We ran HSE06 on an O vacancy near the interface of amorphous ZrO2 on amorphous SiO2 (0.3 Å into the amorphous SiO2 from interface 2, at a site bonded to 1 Si + 2 Zr) (remark: one site in one model; shallow levels aren't counted; includes a wider rearrangement of the stack) and found that its stable charge state at the a-ZrO2 VBM is 2 e and its most stable charge state when E_F lies at the CBM of a-ZrO2 is 0.00 e.

We ran HISS on S-decorated O vacancy near the interface of amorphous ZrO2 on amorphous Al2O3 (0.1 Å into the amorphous Al2O3 from interface 1) (remark: one site in one model; shallow levels aren't counted; the passivant doesn't stay bonded at the defect; includes a wider rearrangement of the stack; a more oxidized form may be more stable) and found that its stable charge state at the a-ZrO2 VBM is 6 e and its most stable charge state when E_F lies at the CBM of a-ZrO2 is 0.00 e.